{"compound": "Ba6PbSnO2", "space_group": "P4/mmm", "method": "LDA", "formation enthalpy [eV/atom]": -1.57}
{"compound": "SnHgSe₂", "system": "sheet", "method": "HSE06", "remark": "doubtful: this k-mesh is coarse for a metal", "work function Φ [eV]": 4.45}
{"compound": "antiperovskite La₃PbC", "method": "PBEsol", "volume [Å³/atom]": 28.1}
{"compound": "CuPt₂FeO₄", "space_group": "No. 12", "system": "+3% equibiaxial strain in (010), other strain components zero", "method": "PBE", "remark": "doubtful", "elastic strain energy [meV atom⁻¹]": 27.11}